ZrW₂MoN₂ (space group No. 99), boron-on-nitrogen substitution (next to 1 Mo and 5 W), 6.25% B
functional: DFT-r2SCAN
DOS near EF (about ±0.4 eV): 0.575 states/eV per atom

brownmillerite C2A, zirconium-on-aluminum substitution (4-fold site), 1 in 8
functional: DD-r²SCANH
calculated largest gap near EF: 3.239 eV
calculated energy gap between occupied and unoccupied states: 2.819 eV
total spin magnetic moment of the cell: 1 μB
largest local magnetic moment (spin contribution): 0.403 μB

ZrAuAl₂ (space group No. 123), neutral vacancy on the gold sublattice, 32-atom cell
functional: rVV10
DOS near EF (about ±0.4 eV): 0.457 states/eV per atom

CaBiO2I (space group I4mm), (100) surface, 8.0 Å film
functional: DFT (LDA)
EA: 3.43 eV

Ba2Rh (space group P-3m1), (11-20) surface, 4.4 Å film
functional: DFT-PBEsol
surface formation energy: 0.32 J m⁻²

In₃As₂Sb (space group No. 164), neutral antimony interstitial, 24-atom cell
functional: DFT-r2SCAN
DOS near EF (about ±0.4 eV): 0.291 states/eV per atom

La3AlO (space group Pm-3m), neutral Al-on-La antisite, 40-atom cell
functional: DFT-HSE06
DOS near EF (about ±0.4 eV): 0.503 states/eV per atom

chalcopyrite AgInS2 (space group I-42d), Na substituting for In, 1 in 8
functional: PET-OMat-S (machine-learned potential)
substitution energy: 1.17 eV

K₄AsP₃H₄ (space group No. 1)
functional: r²SCAN50
remark: doubtful: it includes the strain energy of another functional's geometry
ΔE_mix vs. P1 KPH and P1 KAsH: 2.798 meV/atom

BaSrRhH₅ (space group No. 44)
functional: DFT-PBEsol
V/N: 14.6 Å3/atom

FeCo4PtNi6 (space group Immm)
functional: DFT-r2SCAN
DOS near EF (about ±0.4 eV): 0.824 states/eV per atom
spin polarisation near the Fermi level: -66.59 %
largest local magnetic moment (spin contribution): 3.082 μB
ΔE_mix vs. Immm FePt₅Ni₆ and Immm FeCo₅Ni₆: 6.894 meV/atom

WRu5 (space group P-62m)
functional: DFT-HSE06
remark: doubtful: it includes the strain energy of another functional's geometry
ΔEf: -0.05 eV/atom

Co2Pd3Ni3 (space group Cm), neutral Ni-on-Pd antisite (next to 4 Co, 5 Ni and 3 Pd), 24-atom cell
functional: DFT-PBEsol
DOS near EF (about ±0.4 eV): 1.274 states/eV per atom
spin polarisation near the Fermi level: -64.76 %
total spin magnetic moment of the cell: 19.96 μB
largest local magnetic moment (spin contribution): 1.869 μB

Ag₂GeS₂Se (space group No. 36), (110)-oriented surface, 12.0 Å film
functional: HSE12s
EA: 4.27 eV

Sr₃HfNb₂O₉ (space group No. 123)
functional: DFT-r2SCAN
DOS near EF (about ±0.4 eV): 0.174 states/eV per atom

FeCo₇ (space group No. 187), (112̄0)-oriented surface, 3.7 Å film
functional: DFT-HSE06
remark: doubtful: it includes the strain energy of another functional's geometry
surface formation energy: 1.62 J m⁻²

Pt4PdNi5 (space group P4/mmm)
functional: DFT-PBEsol
isotropic aggregate VS: 2.570 km/s
ΘD (elastic): 366.1 K

Zr₅Ru (space group No. 12), hafnium-on-zirconium substitution (13-fold site), 1 in 30
functional: DFT-HSE06
DOS near EF (about ±0.4 eV): 0.837 states/eV per atom

Au₂Ag₃ (space group No. 71), (010)-oriented surface, 8.2 Å film
functional: r²SCAN+rVV10
calculated band-gap energy: 0.00 eV

Hg₃PbTe₄ (space group No. 221)
functional: DFT-r2SCAN
ΘD (elastic): 144.1 K

CaCo₂Sn₂ (space group No. 139), (101)-oriented surface, 3.9 Å film
functional: BEEF-vdW
DOS near EF (about ±0.2 eV): 1.119 states/eV per atom
spin polarisation near the Fermi level: -25.41 %
largest local magnetic moment (spin contribution): 1.229 μB

Cu₄GaP₁₀ (space group No. 160), silver-on-copper substitution (6-fold site), 1 in 8
functional: r²SCAN+rVV10
DOS near EF (about ±0.4 eV): 0.331 states/eV per atom

Zr₂CoGa (space group No. 11), (010)-oriented surface, 11.3 Å film
functional: DFT-r2SCAN
mean nearest-neighbour (NN) spacing: 2.494 Å
slab thickness between the outermost nuclei: 9.877 Å
minimum interatomic distance: 2.417 Å

NbSe2Br2 (space group C2/m), P substituting for Se (site 1 of 2), 1 in 20
functional: rVV10
total spin magnetic moment of the cell: 1 μB
largest local magnetic moment (spin contribution): 0.312 μB